With r2SCAN meta-GGA, we obtain for a periodically ordered alloy containing 1 Zn_Si per 16 Si lattice sites in Si (Fd3̄m) (charge-neutral Si₁₅Zn cell with F4̄3m symmetry, sheared on the (111) plane in the [112̄] direction, remaining stresses relaxed to zero) a length of the most stretched Si–Zn bond at 38.5% shear strain of 2.507 angstrom.